| Crystal | Symmetry | Functional | Result |
|---|---|---|---|
| CaLa2S2F4 | I4/mmm | r²SCAN | Vzz at the F nucleus -0.93 ×10²¹ V/m²; EFG asymmetry parameter η at the F site 0.77 |
| Cu₂MgCaGe₂ | P-3m1 | r²SCAN | Vzz at the Ge nucleus 10.9 ×10²¹ V/m²; EFG asymmetry parameter η at the Ge site 0.00; Ge quadrupolar coupling constant CQ (absolute value) 51.9 MHz; highest NQR transition frequency for Ge 8.65 MHz |